DFT results

Crystal, Space group, Case, Functional, Remark, Result
NaBa4Sb3O12, "Im-3m, cubic", barium vacancy, r2SCAN with HSE06 band edges, -, double acceptor level (1-/2-) above E_v 0.97 eV; double acceptor level (1-/2-) below E_c 2.61 eV
Co-Ni compound Co5Ni4, "I4/mmm, tetragonal", "(100) face, terminated by Co2Ni over CoNi2", r²SCAN, -, directionally averaged tensile surface stress 1.3 N/m
BaSi(PO4)2, "C2/m, monoclinic", substitutional potassium impurity at the barium site, r2SCAN with HSE06 band edges, further charges may be stable, acceptor ionization energy (0/1-) 1.21 eV; acceptor level (0/1-) below E_c 6.19 eV
Rh-Sn compound RhSn4, "P3121, trigonal", "(10-10) face, terminated by Sn over Rh", r²SCAN, -, electron work function 4.31 eV